Calculated properties

Calculations on the (001) surface of Cs2PdH2 (Pnnm) (8.1 Å film) with PET-OMat-S+D3(BJ) (machine-learned potential) yield a surface energy γ of 0.25 J/m². With HSE06, we obtain for the (11-20) rhombohedral LaMg<sub>8</sub>Sb<sub>6</sub> surface (R-3, No. 148) (8.1 Å thin film) (remark: doubtful: it includes the strain energy of another functional's geometry) a surface energy γ of 0.70 J/m². Calculations on tetragonal AlZn<sub>2</sub>Te<sub>4</sub> (P-42m, No. 111) with r²SCAN yield an a of 6.087 Å and a c lattice constant of 5.739 Å. Calculations on the (10-10) rhombohedral CoW surface (R-3m, No. 166) (6.2 Å thin film) with HSE06 yield a DOS within ~0.2 eV of E<sub>F</sub> of 0.440 states/eV per atom, a spin polarisation of the electronic states near the Fermi level of 1.27 % and a largest local magnetic moment (spin contribution) of 2.110 μ_B. With SOGGA, we obtain for the (10-10) hexagonal Bi<sub>2</sub>PdY<sub>6</sub> surface (P-62m, No. 189) (21.7 Å thin film) a DOS within ~0.2 eV of E<sub>F</sub> of 1.375 states/eV per atom. With r²SCAN, we obtain for a Sn<sub>Al</sub> center in orthorhombic Al<sub>4</sub>ZnNi (Fddd, No. 70) (1-in-16 replacement) a DOS within ~0.4 eV of E<sub>F</sub> of 0.273 states/eV per atom. Calculations on HfSn3Te4 (I4mm) with r²SCAN (remark: doubtful: it includes the strain energy of another functional's geometry) yield a formation energy per atom of -0.16 eV atom⁻¹. Calculations on a Ga<sub>Zn</sub> center in rhombohedral ZnRh<sub>3</sub>Ca<sub>2</sub> (R-3m, No. 166) (1-in-4 replacement) with PET-OMat-S (machine-learned potential) yield a substitutional energy of -0.68 eV. With BEEF-vdW, we obtain for a Ge<sub>C</sub> center in tetragonal MnLa<sub>2</sub>MgC (P4/mmm, No. 123) (1-in-6 replacement) a DOS within ~0.4 eV of E<sub>F</sub> of 0.912 states/eV per atom, a spin polarisation of the electronic states near the Fermi level of -13.90 %, a total spin moment per cell of 11.7 μ_B and a largest local magnetic moment (spin contribution) of 2.934 μ_B. With r²SCAN, we obtain for a neutral V<sub>Sb</sub> center in trigonal GaY<sub>6</sub>Sb<sub>2</sub> (P31m, No. 157) (vs. pure elements, 27 atoms/cell) a defect formation energy of 4.09 eV. Calculations on vanadium at the Cr position in tetragonal CrOF<sub>3</sub> (P4<sub>1</sub>, No. 76) (1-in-8 replacement) with LDA yield a total spin moment per cell of 5.009 μ_B and a largest local magnetic moment (spin contribution) of 1.133 μ_B. Calculations on the (010) orthorhombic YGe<sub>2</sub>NbO<sub>6</sub> surface (Amm2, No. 38) (12.4 Å thin film) with LDA yield a calculated bandgap energy of 2.67 eV. With rev-vdW-DF2, we obtain for an isolated sheet of monoclinic BiSnSbTe<sub>4</sub> (P2/m, No. 10) (layer count 2) a conduction band minimum below the vacuum level of 4.52 eV. With LDA, we obtain for the (110) tetragonal Al<sub>5</sub>Co<sub>4</sub>Fe surface (P4/mmm, No. 123) (8.0 Å thin film) a DOS within ~0.2 eV of E<sub>F</sub> of 0.808 states/eV per atom, a spin polarisation of the electronic states near the Fermi level of -31.76 % and a largest local magnetic moment (spin contribution) of 1.855 μ_B. Calculations on an As<sub>P</sub> center in hexagonal Sn<sub>3</sub>Zr<sub>5</sub>P (P6<sub>3</sub>/mcm, No. 193) (1-in-4 replacement) with HISS yield a DOS within ~0.4 eV of E<sub>F</sub> of 0.383 states/eV per atom. With TASK, we obtain for the (101) surface of PtSe (P42/m) (9.6 Å film) an E<sub>vac</sub> − E<sub>VBM</sub> of 5.33 eV. With HSE06, we obtain for the (001) marcasite-type NiSe<sub>2</sub> surface (9.1 Å thin film) a DOS within ~0.2 eV of E<sub>F</sub> of 0.452 states/eV per atom. Calculations on an isolated sheet of monoclinic VTeSe<sub>4</sub> (C2/m, No. 12) (layer count 2) with rVV10 yield a magnetic moment per atom of 0.17 μB/atom. Calculations on a neutral Fe<sub>Cu</sub> center in triclinic FeCuCl<sub>3</sub>Br (P1, No. 1) (simulation box of 24 atoms) with HSE06 (remark: doubtful) yield a calculated widest DOS gap near the Fermi level E<sub>F</sub> of 0.862 eV. With HISS, we obtain for the (11-20) trigonal RhLiRb<sub>2</sub>H<sub>6</sub> surface (P-3m1, No. 164) (8.9 Å thin film) a conduction band minimum below the vacuum level of 1.80 eV. With r2SCAN+D3(BJ)+SOC, we obtain for hexagonal IrLa<sub>2</sub>Ge<sub>3</sub> (P6/mmm, No. 191) a DOS within ~0.4 eV of E<sub>F</sub> of 0.405 states/eV per atom. With r²SCAN, we obtain for a neutral Si-on-Al antisite in Zr3CuAl3Si2 (P31m) (54-atom cell) a DOS within ~0.4 eV of E<sub>F</sub> of 0.368 states/eV per atom. Calculations on a Hf<sub>Ca</sub> center in monoclinic Cu<sub>4</sub>YCa<sub>2</sub>Ge<sub>4</sub> (C2/m, No. 12) (1-in-6 replacement) with SOGGA11 (remark: doubtful: it includes the strain energy of another functional's geometry) yield a substitutional energy of -0.23 eV. With evGW0@PBEsol, we obtain for an isolated sheet of monoclinic MoWSe<sub>2</sub>Te<sub>2</sub> (Cm, No. 8) (layer count 3) a calculated bandgap energy of 1.49 eV.